Computed values

| Crystal | System | Method | Remark | Result |
|---|---|---|---|---|
| thermal ALD of CoSi2 on Si-terminated CoSi2(111) from CoCp(CO)2, then SiH4, then H2 | doses: 10 Pa for 2 s then 100 Pa for 10 s then 100 Pa for 10 s, with 5 s purges | a mean-field microkinetic model on optB88-vdW//rev-vdW-DF2 (worse than guessing on published processes) | this model missed its lab check; growth from the precursor alone may be false; the model has no sink for the precursor's carbon, so any that stays limits growth; no growth of CoSi2, with solid SiC favoured; that may be false, as this functional puts deposition too far uphill | net growth per cycle of cobalt at a deposition temperature of 100 °C 0.00 atoms/nm²; net growth per cycle of silicon at a deposition temperature of 100 °C 0.00 atoms/nm² |
| thermal atomic layer deposition of CoSi on the Co/Si-terminated CoSi(100) surface using sequential pulses of Co(iPr-DAD)2, Si2Cl6 and H2 | doses: 10 Pa for 2 s then 100 Pa for 10 s then 100 Pa for 10 s, with 5 s purges, iPr-dad: 1,4-diisopropyl-1,4-diazabutadiene | a mean-field microkinetic model on optB88-vdW//rev-vdW-DF2 (worse than guessing on published processes) | this model missed its lab check; growth from the precursor alone may be false; the model has no sink for the precursor's carbon, so any that stays limits growth; some by-products' volatility is assumed; self-limited growth | net growth per cycle of cobalt at a deposition temperature of 200 °C 1.1 atoms/nm²; net growth per cycle of silicon at a deposition temperature of 200 °C 1.1 atoms/nm² |